Task: estimate the GGA-PBE result for a nanosheet of WMo<sub>2</sub>S<sub>4</sub>TeSe (remark: doubtful).
Answer: electron affinity (EA) 3.56 eV

Task: estimate the DFT-LDA result for a nanosheet of WS<sub>2</sub>.
Answer: electron affinity (EA) 3.92 eV

Q: What does PBEsol+D3 give for a nanosheet of CdI<sub>2</sub>?
A: The electron affinity (EA) is 3.69 eV.

Q: What does r2SCAN meta-GGA give for a sheet of ZrS2 (+0.75% uniaxial strain along a shortest lattice vector)?
A: The electron affinity (EA) is 5.22 eV.

Q: What does PBE+D4 give for a nanosheet of GaSe (under an in-plane biaxial strain of +1.6%)?
A: The electron affinity (EA) is 4.01 eV.

Task: estimate the DFT-LDA result for a nanosheet of ordered W<sub>0.5</sub>Mo<sub>0.5</sub>Te<sub>2</sub>.
Answer: electron affinity (EA) 3.96 eV

Task: estimate the r2SCAN meta-GGA result for a sheet of MnTiCl6 (+2.4% biaxial strain in its plane).
Answer: electron affinity (EA) 5.77 eV

Task: estimate the HSE06@PBE result for a nanosheet of GeSb<sub>2</sub>Se<sub>2</sub>Te<sub>2</sub> (uniaxial ε = +1.5% along the shortest lattice translation) (remark: doubtful).
Answer: electron affinity (EA) 5.41 eV

Task: estimate the HSE06 hybrid DFT result for a sheet of Sb2SeTe2 (-1.5% biaxial strain in its plane) (remark: doubtful).
Answer: electron affinity (EA) 3.75 eV

Task: estimate the TPSS result for a nanosheet of La<sub>2</sub>GeBr<sub>2</sub>.
Answer: electron affinity (EA) 4.30 eV

Q: What does GGA-PBEsol give for a sheet of SnSSe (remark: doubtful)?
A: The electron affinity (EA) is 5.39 eV.

Q: What does HSEsol give for a sheet of WSSe (remark: doubtful)?
A: The electron affinity (EA) is 4.05 eV.

Q: What does GGA-PBEsol give for a nanosheet of BiSc<sub>3</sub>SeTe<sub>5</sub> (remark: doubtful)?
A: The electron affinity (EA) is 4.28 eV.

Q: What does PBEsol+D3 give for a sheet of Sb2S3 (+1% biaxial strain in its plane)?
A: The electron affinity (EA) is 5.38 eV.

Task: estimate the GGA-PBEsol result for a sheet of Ga4Te2SeS (remark: doubtful).
Answer: electron affinity (EA) 3.93 eV

Task: estimate the HSEsol result for a nanosheet of BiSbSeTe<sub>2</sub> (under an in-plane biaxial strain of -1%).
Answer: electron affinity (EA) 4.39 eV

Q: What does PBE0@PBE give for a nanosheet of In<sub>5</sub>GaSe<sub>6</sub> (under an in-plane biaxial strain of +1.5%)?
A: The electron affinity (EA) is 4.05 eV.

Q: What does r2SCAN meta-GGA give for a nanosheet of ordered Mg<sub>0.5</sub>Hg<sub>0.5</sub>Br<sub>2</sub>?
A: The electron affinity (EA) is 4.79 eV.

Task: estimate the vdW-DF-C09 result for a sheet of GeSc2Se4 (+0.75% biaxial strain in its plane) (remark: doubtful).
Answer: electron affinity (EA) 4.96 eV

Q: What does HSE06 hybrid DFT give for a nanosheet of As<sub>2</sub>Se<sub>3</sub>?
A: The electron affinity (EA) is 3.76 eV.

Q: What does PBE+U give for a nanosheet of ordered W<sub>0.5</sub>Mo<sub>0.5</sub>S<sub>2</sub>?
A: The electron affinity (EA) is 4.35 eV.

Q: What does GGA-PBEsol give for a nanosheet of Pt<sub>3</sub>TeS<sub>2</sub>Se<sub>3</sub> (under an in-plane biaxial strain of -2%)?
A: The electron affinity (EA) is 4.25 eV.

Q: What does PBE+D3(BJ) give for a sheet of GaTe?
A: The electron affinity (EA) is 3.79 eV.

Task: estimate the RPBE+D3 result for a nanosheet of InSbSeTe<sub>2</sub> (remark: doubtful).
Answer: electron affinity (EA) 4.21 eV